GeBi2S2Te2 (R3m), 2D form, 1 monolayer / LDA (remark: doubtful) / CBM depth below vacuum: 5.52 eV
BiSb3Se4Te2 (Pm), 2D form, 1 monolayer / r2SCAN / CBM depth below vacuum: 4.56 eV
rhombohedral BiI3, 2D form, 3 monolayers / LDA / CBM depth below vacuum: 4.19 eV
ordered Hf0.5Zr0.5O2 (P21/c), (010)-oriented surface, 9.7 Å thick / LDA / CBM depth below vacuum: 3.83 eV
BiSbS3 (R3m), 2D form, 1 monolayer / PBE+D3(BJ) (remark: doubtful) / CBM depth below vacuum: 5.17 eV
MgZn2O3 (Imm2), (010) surface, 4.8 Å film / PBEsol / CBM depth below vacuum: 4.03 eV
Janus SnSSe (P3m1), sheet, 3 layers / vdW-DF2 (remark: doubtful) / CBM depth below vacuum: 5.78 eV
BiSb5Te9 (Cm), 2D form, 1 monolayer / r²SCAN+D3(BJ) / CBM depth below vacuum: 4.21 eV